Calculated properties

IrKCs$_{2}$F$_{6}$ [No. 225] by DFT (PBEsol) -> isotropic shear modulus μ (Hill approximation) 15.98 GPa, E$_{VRH}$ 42.15 GPa, elastic constant C$_{11}$ 81.58 GPa, elastic constant C$_{12}$ 17.37 GPa, elastic constant C$_{44}$ 9.61 GPa
CuBaS$_{2}$ [No. 123] by SevenNet-0 (machine-learned potential) -> isotropic shear modulus μ (Hill approximation) 20.47 GPa, E$_{VRH}$ 54.01 GPa, elastic constant C$_{11}$ 97.37 GPa, elastic constant C$_{12}$ 49.24 GPa, elastic constant C$_{13}$ 22.42 GPa, elastic constant C$_{33}$ 76.22 GPa